DFT results

formula; symmetry; method; remark; bulk over shear modulus; longitudinal sound speed [km/s]; transverse sound speed [km/s]; mean sound speed [km/s]; Debye temperature [K]; minimum lattice thermal conductivity [W/(m K)]; experiment
Ga5CuCa6; No. 65; r2SCAN; metallic, and in good metals electrons carry most of the heat; 1.91; 4.36; 2.42; 2.70; 279; 0.62; -
CuCaSi; No. 194; r2SCAN; metallic, and in good metals electrons carry most of the heat; 2.09; 5.57; 3.01; 3.36; 368; 0.87; -
Ba6Rh2Pd; P-31m; r2SCAN; -; 2.45; 2.56; 1.31; 1.47; 126; 0.24; -
Zr3FeRu2; P4/mmm; r2SCAN; metallic, and in good metals electrons carry most of the heat; 2.16; 5.64; 3.01; 3.37; 390; 0.98; -
Bi2Pt7MgP2; No. 139; r2SCAN; metallic, and in good metals electrons carry most of the heat; 2.79; 3.96; 1.95; 2.19; 245; 0.62; -
Zr5Ge3Si; P63/mcm; r2SCAN; metallic, and in good metals electrons carry most of the heat; 1.48; 6.01; 3.59; 3.97; 444; 1.0; -
AuSr2F6; No. 64; r2SCAN; -; 2.58; 4.34; 2.19; 2.46; 290; 0.76; -
W4Nb4Ta3; No. 12; r2SCAN; metallic, and in good metals electrons carry most of the heat; 3.86; 4.60; 2.02; 2.28; 263; 0.72; -
CoSr4SbO8; No. 65; r2SCAN+U; -; 1.84; 6.00; 3.37; 3.75; 463; 1.2; -
Al2GaB28; No. 1; r2SCAN; -; 1.09; 11.9; 7.65; 8.40; 1256; 3.8; -
C11H10ClNO2S; No. 2; r2SCAN+rVV10; -; 2.22; 3.47; 1.84; 2.06; 278; 0.82; -
V2EuK3O8; No. 11; r2SCAN; -; 2.01; 4.54; 2.49; 2.77; 330; 0.85; -
Ti4Nb2In2C; I4/mmm; r2SCAN; metallic, and in good metals electrons carry most of the heat; 2.01; 5.97; 3.26; 3.64; 424; 1.1; -
FeCl3; P312; r2SCAN+U+rVV10; -; 1.77; 3.45; 1.96; 2.18; 228; 0.51; FeCl3 (R-3): Debye temperature 360 K (calorimetric, specific heat)
BaS2; No. 15; r2SCAN+rVV10; -; 2.86; 3.93; 1.92; 2.15; 208; 0.46; -
C13H13CuKN2O3S; P-1; r2SCAN+rVV10; -; 2.47; 3.63; 1.86; 2.09; 286; 0.87; -
Ga2Ru3La; No. 191; r2SCAN; metallic, and in good metals electrons carry most of the heat; 2.42; 5.10; 2.63; 2.95; 337; 0.85; -
monoclinic WNb12O33; -; r2SCAN; -; 2.49; 7.41; 3.79; 4.25; 526; 1.4; -
Zn2IrBa8; No. 12; r2SCAN+rVV10; metallic, and in good metals electrons carry most of the heat; 2.53; 1.98; 1.01; 1.13; 91; 0.16; -
CuBa2O2Br; No. 166; r2SCAN+rVV10; -; 3.16; 3.74; 1.77; 1.99; 201; 0.46; -
SnAl3Pt2Ca2; No. 8; r2SCAN; metallic, and in good metals electrons carry most of the heat; 1.56; 4.44; 2.61; 2.89; 315; 0.72; -
NaSn(C2O4)F·H2O; No. 2; r2SCAN+rVV10; -; 2.06; 3.55; 1.93; 2.15; 279; 0.78; -
MnMgP4O12; No. 15; r2SCAN+U; -; 1.64; 6.30; 3.66; 4.06; 523; 1.4; -
Mn4NbZr; No. 160; r2SCAN; metallic, and in good metals electrons carry most of the heat; 0.97; 5.39; 3.55; 3.88; 461; 1.1; -
Sr3MgCoO6; C2/c; r2SCAN+U; -; 1.81; 6.43; 3.63; 4.03; 513; 1.4; -
Ta2CrSe6; No. 12; r2SCAN+rVV10; metallic, and in good metals electrons carry most of the heat; 1.73; 3.00; 1.71; 1.90; 200; 0.45; -
AgBa5; No. 12; r2SCAN; metallic, and in good metals electrons carry most of the heat; 1.58; 2.22; 1.30; 1.44; 113; 0.18; -
Sn3MgSr3; No. 12; r2SCAN; metallic, and in good metals electrons carry most of the heat; 1.39; 3.93; 2.38; 2.63; 245; 0.47; -
Ca6GeO8; Fm-3m; r2SCAN; -; 1.53; 7.84; 4.63; 5.13; 636; 1.7; -
ZnFeY4; No. 15; r2SCAN; metallic, and in good metals electrons carry most of the heat; 2.41; 3.79; 1.96; 2.19; 220; 0.49; -
AlMnCrV; No. 216; r2SCAN; metallic, and in good metals electrons carry most of the heat; 1.14; 6.99; 4.44; 4.89; 617; 1.6; -
Rb2SrSe2O8; No. 166; r2SCAN; -; 2.13; 3.98; 2.14; 2.39; 281; 0.72; -